compound, case, method, remark, ground-state Bader charge of C [e], "final-state Bader charge of C, including the core-hole charge [e]", change in adsorbate Bader electron population from the ground state to the core-hole state (overestimates electron transfer), max–min spread in initial-state C 1s chemical shifts among like atoms [eV]
"hydroxylated α-cristobalite SiO2(101) (single silanols, 4.9 OH/nm²)", "C atom (in a molecule with no bond to the surface; bonded to 3 H and C; one of 8 alike) of intact adsorbed Hf(NEt2)4, areal coverage of 0.61 per square nanometer", r²SCAN on r²SCAN+rVV10 geometries, "at best metastable, as a reacted form is lower", -0.02, -1.09, 0.06, 0.39